formula  space group  method  absorption threshold for vertical transitions at α = 1 μm⁻¹ [eV]  calculated absorption threshold measured from the band-gap energy [eV]  absorption threshold for vertical transitions at α = 10 μm⁻¹ [eV]  direct-transition absorption coefficient α(589 nm) [per μm]  ideal solar cell efficiency for a 0.5 μm thick absorber with direct absorption only [%]
Cs2LiRh3F12  R-3m  r²SCAN shifted to the HSE06 gap  3.53  0.07  3.75  0.00  1.2